First-principles data

Formula & Theory & Distance to the nearest Ti atom (at the step's foot) [Å] & Magnitude of its Hirshfeld spin moment (at the step's foot) [μB] \\
\hline
one adsorbed bismuth atom at a step with a triangular microfacet (B type) on the (0001) surface of titanium & DFT (PBEsol) & 2.88 & 0.00 \\